TiW2B4 (space group #51) by r2SCAN -> density 11.40 g/cm³, energy above competing phases 6 meV/atom, cohesive energy 7.17 eV/atom, states at Fermi level 0.28 per eV per atom